Simulation summary

MnSiB (space group Pmn2_1), non-spin-polarized by DFT-PBE -> density 4.97 g/cm³, cohesive energy 4.99 eV/atom, states at Fermi level 0.43 per eV per atom
InRh2I7 (space group Fdd2) by r²SCAN+rVV10 -> formation energy -0.3 eV per atom
Mg2Al2Se5 (space group Cc) by hybrid DFT (HSE06) -> calculated band gap 3.3 eV
Na2H(BH4) (space group Pmc21) by DFT (r2SCAN) -> bulk modulus 15 GPa
SrEuMgH6 (space group P3m1) by r²SCAN+rVV10 -> volume 12 Å³ per atom
FrFeF6 (space group R-3) by r²SCAN+U -> energy to give off F2 1.15 eV per molecule, mass that the first step gives off as F2 9.7 %
ordered CsIn0.5Ga0.5Br3 (space group Fm-3m) by DD-r²SCANH with spin-orbit coupling -> calculated band gap 1.9 eV
lithium metaarsenate (space group Fddd) by DFT (r2SCAN) -> net magnetic moment 0.0 μB per atom